Relaxed structures from a DFT study of these cases:
- (cyclopentadienyl)tris(dimethylamido)hafnium adsorbed on amorphous SiO2 with 4.1 F per nm²
- the reaction F* + HfCp(NMe2)3 → NMe2* + Hf(C5H5)F(NMe2)2 (HfCp(NMe2)3 = (cyclopentadienyl)tris(dimethylamido)hafnium) on amorphous SiO2 with 4.1 F per nm²
- the reaction HfCp(NMe2)3 → Hf(C5H5)(NMe2)2* + NMe2* (opening one of the surface's Si-O bonds; HfCp(NMe2)3 = (cyclopentadienyl)tris(dimethylamido)hafnium) on amorphous SiO2 with 4.1 F per nm²

They can include metastable forms and reference structures, such as a clean host or a free molecule. Learned potentials proposed many of the starting structures, and made any amorphous part.

A slab (F6H6O54Si29), relaxed in r2SCAN+rVV10 with the first 34 atoms held:
95
Lattice="12.0481 0 0 -0.1842 12.0409 0 0 0 32.5" pbc="T T F"
H 6.495 8.504 6
H 1.397 2.37 6.221
H 5.891 4.253 6.189
H 11.44 11.547 6.236
O 0.269 11.591 6.618
O 0.771 2.226 6.933
O 8.161 3.645 7.092
H 10.633 4.226 7.212
Si 6.606 3.958 7.436
Si 6.571 8.685 7.449
Si 0.771 0.764 7.654
O 7.192 10.182 7.744
H 2.94 4.14 7.884
Si 9.444 3.98 8.027
O 5.941 2.668 8.148
O 7.549 7.546 8.092
O 5.076 8.57 8.086
O 2.237 0.405 8.21
O 6.488 5.182 8.481
O 9.145 0.083 8.704
O 11.695 0.874 8.784
O 9.067 5.368 8.81
O 3.884 10.753 8.875
O 9.703 2.679 8.951
Si 7.654 6.183 8.968
Si 7.948 10.878 9.001
Si 3.326 0.06 9.347
Si 10.2 1.178 9.301
Si 4.285 9.267 9.312
O 8.806 9.659 9.647
O 2.968 8.441 9.835
O 6.863 11.426 10.101
O 5.329 9.28 10.562
O 2.308 11.819 10.685
Si 3.013 4.297 9.33
O 3.01 5.892 9.468
O 4.47 1.164 9.659
Si 5.359 2.515 9.661
O 4.383 3.748 9.988
O 1.804 3.59 10.147
O 7.308 6.456 10.519
Si 2.848 7.024 10.577
O 6.538 2.622 10.782
O 10.347 1.1 10.902
Si 9.182 9.48 11.223
O 1.404 6.794 11.286
O 10.661 10.021 11.499
O 11.737 3.282 11.552
O 4.128 7.036 11.586
Si 1.307 3.314 11.668
O 9.006 7.964 11.737
Si 7.102 11.496 11.709
O 9.047 3.185 11.756
Si 10.459 2.37 11.911
Si 4.971 8.398 11.921
Si 7.613 2.445 11.977
Si 7.664 7.082 11.957
Si 2 0.288 12.134
O 7.958 0.87 12.055
O 8.145 10.349 12.099
O 1.962 1.921 12.212
O 0.313 11.818 12.345
O 6.406 7.952 12.521
O 1.715 4.577 12.633
Si 1.18 6.115 12.747
O 5.848 11.36 12.73
Si 11.41 10.611 12.802
O 3.999 9.261 12.877
O 7.987 5.924 13.028
O 11.711 6.099 13.349
O 0.234 9.36 13.338
O 2.738 11.61 13.258
O 10.722 1.835 13.401
O 7.097 2.813 13.472
O 1.924 7.184 13.732
O 10.361 11.259 13.873
Si 3.354 10.28 13.962
Si 1.133 8.479 14.361
Si 5.895 11.385 14.374
Si 10.266 0.714 14.459
Si 8.536 5.673 14.511
F 9.181 4.235 14.578
O 8.741 1.059 14.848
Si 7.375 1.924 14.815
O 6.188 0.841 14.933
Si 11.296 6.49 14.888
O 9.7 6.711 14.927
O 2.271 9.495 14.884
F 7.117 10.519 14.853
O 4.54 10.75 14.94
O 0.057 7.81 15.385
F 7.363 5.767 15.537
F 11.143 0.861 15.752
F 11.682 5.296 15.833
F 7.297 2.878 16.051
